Computed values

[DFT-PBEsol] (101) surface of α-cristobalite SiO2 with 4.9 Q³ silanols/nm², band of the torsion of OH bonded to Si (mixed with the symmetric N-C stretch of CH3 bonded to N; the 2nd highest in wavenumber of 3 such; one mode per cell) at the reacting site after the step O-H* + SiMe2(NMe2)2 → O-SiMe(NMe2)2* + CH4, 1.6 nm² cell (remark: such values missed their lab check in r2SCAN+rVV10; the product may have lower forms): harmonic frequency = 945 cm^-1
[r2SCAN+rVV10] clean Si(001)-2×1, band of the umbrella of SiH3 bonded to Sn (one mode per cell) at the reacting site after the step SiH4(g) → SiH3* + H* (at the two atoms of one dimer (bare Si and bare Sn)), 2.4 nm² cell (remark: the product may have lower forms): harmonic frequency = 835 cm^-1, harmonic wavenumber ν̃ of the deuterated analogue (D instead of H) = 618 cm^-1